{"compound": "A15 V₃Pd", "system": "Nb replacing vanadium, 1 in 24", "method": "DFT-PBEsol", "near-Fermi-level density of states (DOS, window half-width ≈ 0.4 eV) [states/eV per atom]": 1.329}
{"compound": "orthorhombic Au₃Ag", "space_group": "Cmmm", "system": "Li replacing Ag, 1 in 8", "method": "DFT (r2SCAN)", "near-Fermi-level density of states (DOS, window half-width ≈ 0.4 eV) [states/eV per atom]": 0.258}
{"compound": "tetragonal Ta₅VSn₂", "space_group": "P4̄m2", "system": "Sb replacing Sn, 1 in 8", "method": "r²SCAN+SOC", "near-Fermi-level density of states (DOS, window half-width ≈ 0.4 eV) [states/eV per atom]": 0.972}
{"compound": "Au2AgIn2Sn", "space_group": "P-4m2", "method": "DFT-PBEsol", "remark": "doubtful", "near-Fermi-level density of states (DOS, window half-width ≈ 0.4 eV) [states/eV per atom]": 0.394}